First-principles data

orthorhombic CaAu2(101) surface (space group Imma), outermost layer 2 Au, subsurface Ca; r2SCAN; mean of the two principal surface stresses (tension positive) 1.0 N/m
monoclinic Pt2GaSn(100) surface (space group P2_1/m), outermost layer Ga, subsurface Sn; r2SCAN; mean of the two principal surface stresses (tension positive) -0.2 N/m
tetragonal Ba3Mo2O7(001) surface (space group I4/mmm), outermost layer O, subsurface Ba; r2SCAN+U; mean of the two principal surface stresses (tension positive) 1.1 N/m
ThAl3 (space group P63/mmc), (10-11) surface, ending in 2 Al over Th; r2SCAN; mean of the two principal surface stresses (tension positive) 0.5 N/m
hexagonal La2YMg6(0001) surface (space group P6/mmm), outermost layer a half layer of La2Y, subsurface 6 Mg; r2SCAN; mean of the two principal surface stresses (tension positive) 0.6 N/m
WN2 (space group Fd-3m), (311) surface, ending in half a plane of N over W; r2SCAN; mean of the two principal surface stresses (tension positive) 2.4 N/m
triclinic Pd13Ge2(11-2) surface (space group P-1), outermost layer Pd13Ge2, subsurface Pd13Ge2; r2SCAN; mean of the two principal surface stresses (tension positive) 2.2 N/m
rock-salt GaN(311) surface, outermost layer a half layer of N, subsurface Ga; r2SCAN; mean of the two principal surface stresses (tension positive) -1.0 N/m
monoclinic Ca2PdCu(001) surface (space group P2_1/m), outermost layer Ca, subsurface Cu; r2SCAN; mean of the two principal surface stresses (tension positive) 0.9 N/m
alpha-CsHF2(100) surface, outermost layer F, subsurface CsH; r2SCAN; mean of the two principal surface stresses (tension positive) 0.0 N/m
orthorhombic CoPd(021) surface (space group Cmcm), outermost layer Co, subsurface Pd; r2SCAN; mean of the two principal surface stresses (tension positive) 1.6 N/m
TiAs (space group P63/mmc), (10-11) surface, ending in half a plane of As over As and Ti; r2SCAN; mean of the two principal surface stresses (tension positive) 0.7 N/m
rhombohedral Sr2LaMg9(01-12) surface (space group R-3m), outermost layer 3 Mg, subsurface Sr; r2SCAN; mean of the two principal surface stresses (tension positive) 0.5 N/m
La4As3 (space group I-43d), (100) surface, ending in half a plane of As over 2 La; r2SCAN+rVV10; mean of the two principal surface stresses (tension positive) 0.8 N/m
monoclinic Ti4Ta2C5(10-1) surface (space group C2/m), outermost layer Ta, subsurface Ti4C5; r2SCAN; mean of the two principal surface stresses (tension positive) 3.5 N/m
tetragonal PrNi2P2(103) surface (space group I4/mmm), outermost layer Ni, subsurface P; r2SCAN; mean of the two principal surface stresses (tension positive) 1.2 N/m
Ca6Al2O (space group C2/m), (001) surface, ending in Ca over Al; r2SCAN; mean of the two principal surface stresses (tension positive) 0.5 N/m
orthorhombic Ba3Ge5(111) surface (space group Cmcm), outermost layer Ba, subsurface Ba and BaGe2; r2SCAN; mean of the two principal surface stresses (tension positive) 0.3 N/m
tetragonal La2Ni2In(201) surface (space group P4/mbm), outermost layer Ni, subsurface La; r2SCAN; mean of the two principal surface stresses (tension positive) 1.0 N/m
orthorhombic SrCaSnN(150) surface (space group Cmcm), outermost layer Sn, subsurface SrCa; r2SCAN; mean of the two principal surface stresses (tension positive) 0.9 N/m
Y6RuO12 (space group R-3), (10-11) surface, ending in O over YO; r2SCAN; mean of the two principal surface stresses (tension positive) -0.8 N/m
tetragonal TlCu4Se3(100) surface (space group P4/mmm), outermost layer a half layer of Cu2Se2, subsurface TlCu2Se; r2SCAN; mean of the two principal surface stresses (tension positive) 0.0 N/m
orthorhombic AgAsS(101) surface (space group Pnma), outermost layer S, subsurface Ag; r2SCAN; mean of the two principal surface stresses (tension positive) -0.5 N/m
cubic Fe2CoGe(110) surface (space group F-43m), outermost layer Fe2CoGe, subsurface Fe2CoGe; r2SCAN; mean of the two principal surface stresses (tension positive) 2.1 N/m